First-principles data

Formula; Functional; Al-Cl distance (reacting bond in the first reactant) [Å]; Al-Cl Mayer bond order (reacting bond in the first reactant); Hirshfeld charge on the Al in the first reactant [e]; H-O distance (reacting bond in the second reactant) [Å]; H-O Mayer bond order (reacting bond in the second reactant)
gas-phase proton-transfer reaction AlCl₃ + CH₃CH₂OH → Al(CH₃CH₂O)Cl₂ + HCl; ωB97X-D3(BJ); 2.07; 1.27; 0.54; 0.96; 0.98